Calculated properties

At the r²SCAN+rVV10 level, the band of the antisymmetric C-H stretch of CH2 bonded to C and N (2 modes per cell) at the reacting site before the step O-H* + O-Hf(NEtMe)3* → (O)2Hf(NEtMe)2* + HNEtMe (earlier: Hf(NEtMe)4 binds at O-H and loses NEtMe as HNEtMe) on amorphous SiO2 surface with 4.1 OH groups per nm² (1.5 nm² cell) (remark: such values missed their lab check in r2SCAN+rVV10; one small patch, and a learned potential made the glass) shows a ν̃_harm of the band's lowest-wavenumber component of 2964 cm^-1 and a harmonic wavenumber of the highest mode in the band of 2968 cm^-1.

At the PBEsol ΔSCF on r²SCAN+rVV10 geometries level, a C atom (bonded to 2 C, and to 3 Ru of the surface; one of 2 alike) of intact adsorbed 3-hexyne on clean Ru(0001) surface (coverage 0.99 per nm²) (remark: not checked against measurements) shows a core-level C 1s binding-energy shift (relative to C bonded to 2 C in gaseous hexyne, after adding the adsorbate-free surface's work function) of -0.50 eV.